SiGe (No. 146); DFT-PBEsol; B_0 82 GPa
Mg3ZnF8 (No. 47); DFT-PBEsol; B_0 104 GPa
NbTe4 (P4/mcc); PET-OMat-S (machine-learned potential); B_0 25 GPa
MoTl6 (No. 225); MACE-MPA-0 (machine-learned potential); B_0 33 GPa
SnSi7C8 (No. 156); PET-OMat-S (machine-learned potential); B_0 190 GPa
HfPbSi2N4O2 (No. 1); SevenNet-l3i5+D3(BJ) (machine-learned potential); B_0 92 GPa
In4AlN5 (No. 160); PET-OMAD-S (machine-learned potential); B_0 140 GPa
VNbC2 (No. 123), on the lattice of ZrNbC2; DFT-PBE; B_0 137 GPa
PbSi3Ge4 (No. 115); GFN1-xTB (tight binding); B_0 67 GPa
Ag2Au2SSe (No. 38); SevenNet-0 (machine-learned potential); B_0 30 GPa
Cs3Ti2CrF12 (No. 38); PET-OMat-S (machine-learned potential); B_0 23 GPa
LiBiZrTiO6 (No. 8); MACE-MPA-0 (machine-learned potential); B_0 50 GPa